Calculated properties

Q: What does r²SCAN give for Al₈PAs₃Sb₄ in C2 (+1.5% [010] uniaxial strain, lateral dimensions fixed)?
A: The average nearest-neighbor distance is 2.508 Å, the shortest bond length from Sb to its first coordination sphere is 2.661 Å and the maximum first-shell bond length around antimony is 2.687 Å.

Task: estimate the GGA-PBEsol result for Lu4BiSbS4 in P4/mmm (on the lattice of Gd4BiSbS4).
Answer: average nearest-neighbor distance 2.821 Å and ⟨dNN⟩ (Lu site, 4-fold coordination) 2.603 Å

Task: estimate the r²SCAN+D3(BJ) result for TaWS₂Te₂ in P3m1 ((0001) biaxial strain, ε∥ = -3.6%, ε⊥ = 0).
Answer: average nearest-neighbor distance 2.568 Å, shortest bond length from S to its first coordination sphere 2.402 Å and maximum first-shell bond length around sulfur 2.425 Å

Task: estimate the r²SCAN+D3(BJ) result for Mo₂SnSe₆ in Cm ((001) biaxial strain, ε∥ = -2.4%, ε⊥ = 0).
Answer: average nearest-neighbor distance 2.552 Å, shortest bond length from Mo to its first coordination sphere 2.488 Å and maximum first-shell bond length around molybdenum 2.588 Å